DFT results

| compound | space group | method | crystallographic density Dx [g/cm³] | average nearest-neighbor distance ⟨dNN⟩ [Å] | a-axis length [Å] | cell parameter along the b axis [Å] | unit-cell edge length c [Å] | average of the 6 shortest interatomic distances from the Nb site [Å] |
|---|---|---|---|---|---|---|---|---|
| HfNbTi2N4 | Cmmm, orthorhombic | DFT-r2SCAN | 8.432 | 2.178 | 6.188 | 8.717 | 3.090 | 2.190 |